Calculated properties

When Mo1 Si1 Ti1 (Fmmm) is calculated with HSE, the E_f is -0.6 eV atom⁻¹. When Al1 In1 S1 Se2 (Cc) is calculated with r²SCAN, the highest phonon frequency at q = 0 for the cell used in the calculation is 492.9 cm-1 and the enthalpy of mixing ΔH_mix from the Cc end members Al2SSe2 and In2SSe2 is 3.056 meV per atom. We ran GGA-PBEsol on F6 Ga1 Li1 Sn1 (P312) and found that its E_f is -2.6 eV atom⁻¹. When Pd1 Ti5 (Cmmm) is calculated with r²SCAN, the E_f is -0.2 eV atom⁻¹.